Simulation summary

Compound, Case, Method, Remark, Quadrupole coupling C_Q of ⁶⁷Zn [MHz]
InGaZnO4 in the amorphous phase, "Zn atom (bonded to 4 O; 3.34 Å from the defect) at interstitial H (charge -1; as a hydroxyl; nearest metals Ga at 2.2 Å, Zn at 2.3 Å, Ga at 2.7 Å, Ga at 2.7 Å and In at 3.0 Å)", LAK on r2SCAN geometries, "such values missed their lab check; a learned potential made the glass; metals trap two of the electrons, and in HSE06 such forms are almost never as stable as charge +1", -15.6